[PBEsol on r2SCAN geometries] zirconium carbide (Fm-3m), Sn-for-C substitution (remark: not checked against measurements): Sn impurity formation energy, referenced to bulk Sn and diamond = 5.47 eV
[r²SCAN] vanadium nitride (P-6m2), Pd-for-N substitution (remark: not checked against measurements): defect formation energy of dissolved Pd, chemical potentials set by bulk Pd and N2 = 9.91 eV
[r²SCAN] vanadium aluminum carbide (P63/mmc), B bound to the C vacancy, B neighboring 6 V, incl. C vacancy formation, μ_B from B2H6 with H2 as product, μ_C from pure C (remark: not checked against measurements): solution energy E_sol excluding zero-point energy = 0.91 eV, solution energy E_sol including zero-point energy = 0.60 eV
[r²SCAN] niobium trialuminide (I4/mmm), Pd-for-Al substitution, energetically preferred site among the inequivalent ones (remark: not checked against measurements): solution energy of Pd relative to bulk Pd and bulk Al = -0.01 eV
[RPBE on r2SCAN geometries] pentatitanium trisilicide (P63/mcm), La-for-Ti substitution, energetically preferred site among the inequivalent ones (remark: not checked against measurements): solution energy of La relative to bulk La and bulk Ti = 2.21 eV
[RPBE on rescaled r2SCAN geometries] trinickel aluminide (Pm-3m), S bound to the Al vacancy, S neighboring 12 Ni, incl. Al vacancy formation, μ_S from H2S with H2 as product, μ_Al from pure Al (remark: not checked against measurements; run without spin, though r2SCAN would give the crystal moments): solution energy E_sol excluding zero-point energy = 2.45 eV, impurity solution energy after r2SCAN zero-point correction = 2.35 eV
[PBEsol on r2SCAN geometries] Ta4N5 (I4/m), Sn at an interstitial site (remark: not checked against measurements): Sn defect formation energy (reference: elemental bulk Sn) = 5.39 eV
[PBEsol on r2SCAN geometries] TiSi2 (Cmcm), V on Ti's site, rich limits set by the pure elements or spontaneous vacancies, ignoring other compounds (remark: not checked against measurements): V impurity formation energy in the Ti-rich limit, referenced to bulk V = 0.90 eV, V impurity formation energy in the Si-rich limit, referenced to bulk V = -1.11 eV
[HSE06 on r2SCAN geometries] Rh_i in amorphous Al2SiO5, +2 charge state, Fermi level at the middle of the gap, averaged over supercells using the most stable site in each (remark: not checked against measurements; a learned potential made the glass): E_sol vs. isolated Rh atom = -1.58 eV
[RPBE on r2SCAN geometries] Ta2AlC (P63/mmc), Os at an interstitial site (remark: not checked against measurements): Os defect formation energy (reference: elemental bulk Os) = 1.69 eV
[r2SCAN+rVV10 on rescaled r2SCAN geometries] TiAl3 (I4/mmm), S trapped at a vacancy of Al, the lowest of the inequivalent Al sites, S next to 4 Ti and 8 Al, including the vacancy's formation, S taken from S2 gas, removed Al referred to the pure element (remark: not checked against measurements): solution energy E_sol excluding zero-point energy = -0.87 eV, impurity solution energy after r2SCAN zero-point correction = -0.84 eV
[r2SCAN+rVV10] MgSiO3 with an amorphous structure, one triplet O2 molecule, site of lowest insertion energy in one supercell, nearest atom of the unperturbed glass 2.44 Å from its center, tightest contact O–Mg 2.62 Å (remark: not checked against measurements; a learned potential made the glass; bonds of the glass change; the search can miss sites where the gas takes an electron or reacts): insertion energy (from the gas phase, negative when bound) = -0.10 eV, E_sol(with ZPE) − E_sol(without ZPE) = 0.04 eV